Computed values

Ni-decorated Σ7(21-30) boundary of Ti by VASP (PBEsol) -> work of separation 3.80 J/m², segregation energy -0.853 eV per solute, segregation energy of the least bound solute -0.853 eV, boundary expansion 0.230 Å
Ir₃Ru layer on the (0001) face of ruthenium held at 160 °C and 10000 Pa by RPBE (remark: counted from water less hydrogen) -> energy of adsorbed O 0.72 eV
CuTi₂N in P6₃/mmc by DFT-r2SCAN -> net moment 0.0 μB/atom
KMnO4 in Pnma by r²SCAN+U -> calculated band gap 2.3 eV
GaN, doped with 10^17.2 cm⁻³ Mg and 10^16.75 cm⁻³ Ge, grown at 600 °C with anion share 1 and 10^0 bar of hydrogen by our DFT code (r²SCAN) (remark: hydrogen from H2 or its compound with the anion, whichever gives it the lower chemical potential) -> Fermi level at 300 K 0.230 eV, acceptor level 0.218 eV
NbLaCa₂O₆ in R3 by DFT-r2SCAN -> volume 14 Å³/atom
RuY₂ in I4/mcm by DFT-PBE -> density 6.29 g/cm³, energy above competing phases 18 meV/atom, cohesive energy 5.35 eV/atom, states at Fermi level 0.72 per eV per atom
Bi₂GaPt₅Cs in P4/mmm by r²SCAN+rVV10 -> net moment 0.0 μB/atom
NpPa₃ in Pm-3m by DFT-PBE -> largest atomic moment 3.31 μB, magnetisation 0.00 T, size of the spin polarisation at Fermi level 0.0 %, lead of parallel spins over the best other order -58.7 meV per magnetic atom
Ni₂MgY₂ in P4/mbm, (310) facet, spin-restricted by DFT-r2SCAN -> surface energy 1.2 J/m2
gamma-cuprous iodide, Te substituting for I by the study of a defect in HSE06 (on r²SCAN+rVV10's structures) -> defect's acceptor level by HSE06, above the valence-band top 0.66 eV, defect's deepest level by HSE06, from the nearer band edge 0.66 eV
rock-salt yttrium monoselenide in Fm-3m, (100) facet by r²SCAN+rVV10 -> work function 2.8 eV